Computed values

When Al2PAs [Cm] is calculated with PET-OMat-S (machine-learned potential), the transverse sound velocity v_t of the polycrystalline aggregate is 3.776 km/s and the Debye temperature from elastic constants is 444.7 K.